α-quartz SiO2 (P3_221), hafnium–vacancy defect pair (HfSi–VO), in the q = +2 charge state
functional: r²SCAN
Bader charge of O (one atom 3.1 Å from the defect's centre): -1.61 e
Bader charge of Si (one atom 3.5 Å from the defect's centre): 3.24 e
Bader charge of Si (one atom 3.9 Å from the defect's centre): 3.21 e
Bader charge of Si (one atom 4.3 Å from the defect's centre): 3.23 e
Bader charge of O (one atom 4.5 Å from the defect's centre): -1.61 e
Bader charge of Si (one atom 4.6 Å from the defect's centre): 3.21 e